full-Heusler Cu₂MnSn (111), a half-occupied layer of Sn termination above Cu by r2SCAN => moment within spheres of topmost atoms (Mn) 4.03 μB
YCr₄C₄ (001) (I4/m, tetragonal), YCr₄C₄ termination above YCr₄C₄ by r2SCAN => moment within spheres of topmost atoms (Cr) 2.24 μB